h-BN (space group P63/mmc), Be on B's site next to Si on B's site, at the measured lattice, charge +1, spin 1/2, about C1 symmetry, nucleus: N with 3 B at 1.44 to 1.48 Å, 2.51 Å from the atom with the most spin by r²SCAN on HSE06 geometries → ¹⁴N quadrupole coupling constant e²qQ/h -0.28 MHz, spin density integrated over the atom's Voronoi cell 0.044 electrons
AlN, H–Ti defect pair (H_i–Ti_Al), charge -1, spin 1/2, about Cs symmetry, nucleus: N with 3 Al at 1.85 to 1.87 Å and 1 Ti at 2.09 Å, 2.09 Å from the atom with the most spin by r²SCAN on HSE06 geometries → ¹⁴N quadrupole coupling constant e²qQ/h 0.60 MHz, spin density integrated over the atom's Voronoi cell 0.022 electrons
monoclinic ZrO2, N–Mg defect pair (N_O–Mg_Zr), charge 0, spin 1/2, on the O site with 3 Zr at a mean 2.09 Å, about C1 symmetry, nucleus: N with 1 O at 1.37 Å, 2 Zr at 2.24 to 2.26 Å and 1 Mg at 2.39 Å, part of the defect and with the most spin by r²SCAN on HSE06 geometries → ¹⁴N quadrupole coupling constant e²qQ/h -6.49 MHz, spin density integrated over the atom's Voronoi cell 0.693 electrons